Hf₅Te₄(110) [I4/m]/In₅Cl₉(011̄2) [R3̄c] interface by r2SCAN+rVV10 with HSE06 band edges (remark: this method failed a lab check: a barrier's change between two metals on one substrate) → electron barrier 0.35 eV, hole barrier 3.33 eV
amorphous Nd1O0.91N0.39 on 3C-SiC by r2SCAN with hybrid band edges (remark: a learned potential made the glass; this method failed its lab check; 4f levels left out) → electron barrier 0.916 eV, hole barrier -0.321 eV
Cr₃C₂(001) [Pnma]/Li₃TaO₄(001) [C2/c] interface by r2SCAN+rVV10 with HSE06 band edges (remark: this method failed a lab check: a barrier's change between two metals on one substrate) → electron barrier 1.57 eV, hole barrier 4.59 eV
TeO₂(100) covered by RuAl(110) by r2SCAN+rVV10 with HSE06 band edges → electron barrier 1.89 eV
AlN(0001) contacted by HfN by r2SCAN with HSE06 band edges (remark: this method failed its lab check) → electron barrier 3.06 eV, hole barrier 2.54 eV
CdSe(0001) contacted by Dy by r2SCAN with HSE06 band edges (remark: this method failed a lab check: a barrier's change between two contacts on one III–V crystal; this method failed a lab check: a barrier's change between two nitrides or other such compounds on Si or Ge; 4f levels left out) → electron barrier -0.71 eV, hole barrier 2.12 eV
TaNi₂(001) [I4/mmm]/MgO(100) [Fm3̄m] interface by r2SCAN+rVV10 with HSE06 band edges (remark: this method failed a lab check: a barrier's change between two metals on one substrate) → electron barrier 3.20 eV, hole barrier 3.49 eV
AlSb(001) contacted by PdSi by r2SCAN with HSE06 band edges (remark: this method failed a lab check: a barrier's change between two contacts on one III–V crystal; this method failed a lab check: a barrier's change between two nitrides or other such compounds on Si or Ge) → electron barrier 0.95 eV, hole barrier 0.63 eV
YSi₂(112̄0) [P6/mmm]/InN(101̄0) [P6₃mc] interface by r2SCAN+rVV10 with HSE06 band edges (remark: this method failed a lab check: a barrier's change between two metals on one substrate) → electron barrier -0.73 eV, hole barrier 1.41 eV
α-Ga₂O₃(0001) contacted by ZrRu₂ by r2SCAN with HSE06 band edges (remark: this method failed its lab check) → electron barrier 0.72 eV, hole barrier 3.91 eV
C2/m Nb2Se(100) on I41/amd TaBO4(110) by r2SCAN+rVV10 with HSE06 band edges (remark: this method failed a lab check: a barrier's change between two metals on one substrate) → electron barrier 0.77 eV, hole barrier 4.53 eV
P4/mcc NbTe4(100) on P-4m2 InGaP2(100) [zincblende (110)] by r2SCAN+rVV10 with HSE06 band edges (remark: this method failed a lab check: a barrier's change between two metals on one substrate) → electron barrier 1.04 eV, hole barrier 0.74 eV